Calculated properties

Mo₃NiB₃ (001) surface (Cmcm), Ni-terminated, with MoB beneath | r2SCAN meta-GGA | work function Φ 4.66 eV
Sr₉Cu₂Zn₄O₁₄ (C2/m), La incorporated on the Sr sublattice, Wyckoff site 4i, x = 0.19, y = 0, z = 0.73 | r2SCAN with HSE06 band edges | E(−/+) - E_VBM 3.24 eV | E_CBM - E(−/+) 0.40 eV